We ran ωB97M-V//r2SCAN+rVV10 on bis(cyclopentadienyl)dimethylhafnium adsorbed on a full inhibitor layer of bis(dimethylamino)dimethylsilane (bound by SiMe2(NMe2)2 + H* → SiC4H12N* + C2H7N; 1.7 per nm²), less one molecule per cell, on a-HfO₂ with an OH site density of 6.7 sites/nm² (surface cell area 1.19 nm²) (remark: not checked against measurements; one patch of a glass that a learned potential made) and found that its molecular adsorption energy (negative if bound) is -1.30 eV.

When N on O's site with added H near the interface of amorphous SiO2 on amorphous InGaZnO4 (model 2) (1.5 Å into the amorphous InGaZnO4 from interface 1) is calculated with DFT-r2SCAN (remark: one site in one model; not checked against measurements), the binding energy (positive if bound) relative to interstitial H 5.0 Å into the amorphous InGaZnO4 (Fermi level at mid-gap of amorphous InGaZnO4) is 0.85 eV and the binding energy (positive if bound) relative to interstitial H 5.0 Å into the amorphous InGaZnO4 (Fermi level at the CBM of amorphous InGaZnO4) is 1.80 eV.

When C on Al's site next to N on O's site in α-Al2O3 (space group R-3c) (charge +1, spin 1/2, about C1 symmetry, nucleus: N with 1 C at 1.33 Å and 2 Al at 2.05 to 2.13 Å, part of the defect and with the most spin) is calculated with DFT-HSE06 (remark: this charge is never the stable one), the isotropic ¹⁴N hyperfine coupling a is 29.5 MHz, the axial ¹⁴N hyperfine coupling b (A∥ = a + 2b) is 32.3 MHz, the quadrupole coupling eQVzz/h of ¹⁴N is -4.05 MHz, the field-gradient asymmetry η is 0.81, the net spin on the atom (in its Voronoi cell) is 0.616 electrons and the net s spin on the atom (in its PAW sphere) is 0.018 electrons.

We ran optB86b-vdW on r2SCAN geometries on W_{Co} in CoSi₂ (cobalt disilicide) (space group #225) (rich conditions defined by equilibrium with the elemental solids or by vacancy formation energies falling to zero, other intermetallic or compound phases disregarded) (remark: not checked against measurements) and found that its solution energy (Co-rich, W from bulk W) is 3.30 eV and its solution energy (Si-rich, W from bulk W) is 1.95 eV.

We ran optB88-vdW//r2SCAN+rVV10 on the reaction N-H* + MoF6 → N-MoF5* + HF on AlN(0001), with NH2 on three in four of the top Al atoms and NH3 on the rest (1.00 nm² cell) (remark: r2SCAN+rVV10 missed its lab check on barriers; a lower path may exist; a proton moves first, over the path's highest saddle; other bonds change too; the polar slab has an unscreened field) and found that its transition-state energy (relative to the separated reactants, after a proton's move) is -0.91 eV.

When the reaction N (adatom) + Ge (top layer) → N (top layer) + Ge (adatom) (an adatom's exchange into the top layer) on clean Ge(001) 2×1 (2.56 nm² supercell) is calculated with rev-vdW-DF2//r2SCAN+rVV10 (remark: not checked against measurements), the reaction energy is -0.12 eV.

We ran r2SCAN+rVV10 with PBEsol's Born charges and ε∞ on rutile-structured TiO₂ ((110) film clamped to the lattice of RuO2, space group Cmm2, the ideal rutile cell's axes a ≤ b, single domain at 0 K and fixed strain) (remark: this method missed its lab check; the cell is polar, so this may be a frozen ferroelectric's response; undoped rutile TiO2 comes out much too soft) and found that its lowest principal static permittivity is 92.8, its middle principal static permittivity is 95.2 and its highest principal static permittivity is 172.

When a Zn atom (bonded to 4 O; 2.42 Å from the defect) at an O vacancy (charge +2; the missing O was bonded to 1 In, 1 Ga and 2 Zn; nearest metals Ga at 1.9 Å, In at 2.4 Å, Zn at 2.4 Å, Zn at 2.9 Å and Zn at 3.0 Å) in amorphous In-Ga-Zn-O (In:Ga:Zn = 3:1:2) is calculated with DFT-r2SCAN (remark: not checked against measurements; a learned potential made the glass; includes a lasting rearrangement of the glass; without the cell's charged background, about 0.2 eV higher per unit of positive charge; with the core hole its sign may differ), the initial-state Zn 1s binding-energy shift (relative to its element's mean in the defect-free film) is 0.34 eV and the initial-state Zn 1s binding-energy shift (relative to the same atom without the defect) is 0.19 eV.

We ran ωB97M-V/SMD//B3LYP-D4 on the aqueous cleavage of the Si-N bond of Si(NH2)2F-NHSiH3 (a cluster model of silicon nitride) by acetic acid (1 M etchant, 3 more waters treated explicitly, associative channel) (remark: this method missed its lab check) and found that its electronic energy of the third intermediate relative to the separated reactants (adduct) is -118.0 kJ/mol, its electronic energy of the fourth transition state relative to the separated reactants (Si-O forms) is -94.6 kJ/mol, its electronic energy of the fourth intermediate relative to the separated reactants (adduct) is -129.3 kJ/mol, its electronic energy of the fifth transition state relative to the separated reactants (H transfer) is -88.0 kJ/mol, its electronic energy of the fifth intermediate relative to the separated reactants (adduct) is -88.6 kJ/mol and its electronic energy of the sixth transition state relative to the separated reactants (H transfer) is -79.3 kJ/mol.

When Liᵢ in wurtzite zinc oxide (lowest-energy structure on the migration pathway) is calculated with DFT-PBEsol (remark: a rival form or path lies close; not checked against measurements), the lowest principal value of the elastic dipole (positive if it expands the crystal) (charge +1, Fermi level at the valence band top) is 5.0 eV, the middle principal value of the elastic dipole (positive if it expands the crystal) (charge +1, Fermi level at the valence band top) is 6.2 eV and the highest principal value of the elastic dipole (positive if it expands the crystal) (charge +1, Fermi level at the valence band top) is 6.2 eV.

We ran RPBE//rev-vdW-DF2 on CH₂CHCHC adsorbed on the (110) facet of Al₃Ti with Al as the terminating layer (remark: the same calculation in rev-vdW-DF2 missed its lab check) and found that its formation energy (against CH4(g) and H2(g)) is 5.60 eV.

We ran optB88-vdW//rev-vdW-DF2 on the reaction Ru(dmpd)* → Ru* + dmpd* on Ru(0001) (dmpd: 2,4-dimethylpentadienyl) (remark: the same calculation in rev-vdW-DF2 missed its lab check; the barrier may be too low, as DFT didn't follow the whole path) and found that its activation barrier from the adsorbed reactant is 0.83 eV.

When the gas-phase dissociative electron attachment e⁻ + AlCl(NHMe) → AlCl + NHMe⁻ is calculated with ωB97M-V//ωB97X-D3(BJ) (remark: not checked against measurements), the thermochemical threshold energy at 0 K is 1.58 eV.

When the reaction O-[C3H9Si]* + MoO2Cl2 → O-MoOCl2(O[C3H9Si])* at a full inhibitor layer of (dimethylamino)trimethylsilane (bound by SiMe3(NMe2) + H* → SiC3H9* + C2H7N; 3.4 per nm²) on Si(100)-(2×1), with one OH and one H on each dimer, and every OH on the same side of the row (1.18 nm² cell, gas at 10 Pa) is calculated with transition-state theory on optB88-vdW//r2SCAN+rVV10 (remark: not checked against measurements; with estimated vibrations), the Arrhenius activation energy of the reaction from the adsorbed state (400 °C) is 2.28 eV, the log10 of the rate constant of the reaction from the adsorbed state in s⁻¹ (400 °C) is -5.2, the log10 of the reverse rate constant in s⁻¹ (400 °C) is 2.0 and the log10 of the forward rate per site in s⁻¹, ignoring the reverse reaction (400 °C) is -15.3.

We ran r2SCAN on HSE06 geometries on V_{Ga} in monoclinic gallium(III) oxide (charge 0, spin 1/2, on the Ga site with 4 O at a mean 1.84 Å, about C1 symmetry, nucleus: Ga with 4 O at 1.80 to 1.99 Å, 2.76 Å from the atom with the most spin) (remark: this charge is never the stable one) and found that its quadrupole coupling eQVzz/h of ⁶⁹Ga is 48.0 MHz and its net spin on the atom (in its Voronoi cell) is -0.002 electrons.

We ran scalar-relativistic r2SCAN on the cobalt–tantalum neutral-atom pair in isolation (CM-frame energies, classical scattering off the repulsive wall of the lowest electronic state found) (remark: not checked against measurements) and found that its momentum-transfer cross section (at 100 eV) is 3.85 Å², its momentum-transfer cross section (at 300 eV) is 2.58 Å², its momentum-transfer cross section (at 1000 eV) is 1.53 Å² and its momentum-transfer cross section (at 3000 eV) is 0.859 Å².